Calculated properties

Within LDA, monoclinic TiVNi2SiGe3 (space group C2/m) (remark: doubtful: it includes the strain energy of another functional's geometry) is found to have an energy of mixing from TiVNi2Si4 and TiVNi2Ge4 in the I4/mmm structure of 13.66 meV/atom.